Calculated properties

[r²SCAN+rVV10] clean GaAs(110) surface, neutral Be atom on Ga's site, 1.35 nm² cell (remark: this method missed its lab check): ΔE_seg from layer 6 to the surface layer, negative when the atom prefers the surface layer = 0.15 eV, energy change on moving the atom from the sixth layer to the second layer = 0.13 eV, segregation energy from the 6th to the 3rd atomic layer, negative if favorable = 0.00 eV, segregation energy from layer 6 to layer 4, negative if favorable = -0.01 eV